{"compound": "reaction SiFClBr⁺(g) → SiFBr⁺(g) + Cl(g)", "method": "ωB97M-V//ωB97X-D3(BJ)", "remark": "not checked against measurements", "fragmentation energy at 0 K [eV]": 4.58}